DFT results

Mg2Mn3O7 (P-1, no. 2) by r2SCAN meta-GGA => net spin moment 0.00 μB/atom